DFT results

crystal & system & functional & remark & result \\
\hline
V_O near the a-HfO$_{2}$/a-In$_{3}$GaZn$_{2}$O$_{8}$ interface & site in the amorphous In$_{3}$GaZn$_{2}$O$_{8}$ film, 6.4 Å off interface 1, bonds to 1 gallium, 2 indium and 1 zinc & HSE06 hybrid DFT & one site in one model; a metastable level; the glass itself may hold the carrier; not converged with the cell's size; this method missed its lab check & E$_{t}$ − E$_{v}$ (+1/0), a-In$_{3}$GaZn$_{2}$O$_{8}$ 1.93 eV; E$_{c}$ − E(+1/0), amorphous In$_{3}$GaZn$_{2}$O$_{8}$ 0.33 eV; E$_{t}$ − E$_{v}$ (+1/0), a-HfO$_{2}$ 2.09 eV; E$_{c}$ − E(+1/0), amorphous HfO$_{2}$ 3.46 eV \\
V_O + N near the interface of a-Al$_{2}$O$_{3}$ on a-In$_{3}$GaZn$_{2}$O$_{8}$ & 0.6 Å from interface 2 on the amorphous In$_{3}$GaZn$_{2}$O$_{8}$ side & HISS & one site in one model; the glass itself may hold the carrier; the same calculation in HSE06 missed its lab check & E$_{t}$ − E$_{v}$ (0/-1), a-In$_{3}$GaZn$_{2}$O$_{8}$ 2.33 eV \\